{"compound": "Pd2SnPbF12", "space_group": "R-3m", "method": "hybrid DFT (HSE06)", "theoretical band gap [eV]": 2.9}
{"compound": "hexagonal WVS4", "space_group": "No. 187", "system": "Cr incorporated on the vanadium sublattice, site fraction 1/4", "method": "rev-vdW-DF2", "spin polarisation near the Fermi level [%]": -12.83, "net spin moment of the cell [μB]": 0.626, "largest spin moment on one atom [μB]": 0.793}
{"compound": "(100) tetragonal LaAg2Al2 surface", "space_group": "No. 129", "system": "8.8 Å thick film", "method": "GAM", "work function [eV]": 3.7}
{"compound": "NbW2Ge2Si4", "space_group": "I4mm", "system": "(110) surface, 4.6 Å film", "method": "r2SCAN+SOC", "theoretical band gap [eV]": 0.0}
{"compound": "Ta2NbB4", "space_group": "P1", "method": "hybrid DFT (HSE06)", "energy of formation [eV/atom]": -0.9}
{"compound": "rhombohedral In4GaAlN6", "space_group": "No. 146", "system": "neutral In monovacancy (site 2 of 2), 24-site supercell, all Δμ = 0 relative to the elemental phases", "method": "r2SCAN+D3(BJ)", "defect formation energy [eV]": 6.2}
{"compound": "(010) monoclinic Ba2RuO2Se2 surface", "space_group": "No. 12", "system": "6.0 Å thick film", "method": "DFT (r2SCAN)", "remark": "doubtful", "work function [eV]": 3.0}
{"compound": "(11-20) rhombohedral Pt2AgCu4 surface", "space_group": "No. 160", "system": "6.7 Å thick film", "method": "hybrid DFT (HSE06)", "theoretical band gap [eV]": 0.0}